First-principles data

| Formula | Theory | Remark | Result |
|---|---|---|---|
| orthorhombic titanium digermanide (010) on a rhombohedral potassium lanthanum sulfide (0001) substrate | r2SCAN+rVV10 | this method failed a lab check: work of separation | work of separation W_sep 0.29 J m⁻² |
| niobium(110)/ceria(110) (fluorite type) stack | r2SCAN+rVV10 with HSE06 band edges | - | electron barrier height 0.49 eV |